Computed values

- Fe4 Ni1 Pt1 (Cmmm): PBEsol+DMFT calculated energy gap 0.00 eV
- Al2Si4Se11 (P-1): SevenNet-l3i5+D3(BJ) (machine-learned potential) V/N 26.6 Å³/atom
- Bi2 Sn1 Zn1 (Pmmn): DFT-HSE06 (remark: doubtful: it includes the strain energy of another functional's geometry) ΔEf 0.15 eV/atom
- Ni5AuCu4Bi2 (Cm): DFT-HSE06 DOS within ~0.4 eV of EF 0.375 states/eV per atom
- B2 Ru3 Yb1 (P6/mmm): DFT-HSE06 DOS within ~0.2 eV of EF 0.549 states/eV per atom
- Mg4 S10 Se1 Te1 (P-1), at 2 GPa: PBEsol+D3(BJ) DOS within ~0.4 eV of EF 0.239 states/eV per atom
- In3 Ru1 (P4₂/mnm): rSCAN electron band mass 0.70 m0
- Pt2 S1 Se7 Ta2 (P3m1): optB88-vdW DOS within ~0.4 eV of EF 0.346 states/eV per atom
- Au3 Bi2 K1 Rb2 (R-3m): SOGGA electron band mass 0.20 m0
- Cr3 Cs1 K2 Te6 (C2/m), spins alternating (100) planes: DFT-PBEsol magnetization M 0.00 μ_B/atom
- FePtAgCu (I-4m2): DFT-PBEsol ΔEf 0.06 eV/atom
- Cd1 Ga4 P4 Se1 (Cm): SevenNet-0 (machine-learned potential) ΔEf -0.43 eV/atom
- ScBi3Ru2O9 (C2/m), at 20 GPa: DFT-r2SCAN calculated energy gap 0.00 eV
- Pt8 Rh1 (I4/mmm), -0.75% uniaxial strain along [001]: DFT-r2SCAN ⟨ε⊥⟩ 0.312 %
- Ba3ZnAs2O (P4/mmm), at 1 GPa: DFT-r2SCAN absorption edge at α = 10 μm⁻¹ 1.934 eV, R(589 nm) 23.98 %, refractive index at 589 nm 2.798, absorption index k at 589 nm 0.546, refractive index at 193 nm 1.576, absorption index k at 193 nm 1.664
- Bi1 La1 Sb1 Y1 (R3m), +1% uniaxial strain along [11-20]: DFT-PBEsol V/N 32.0 Å³/atom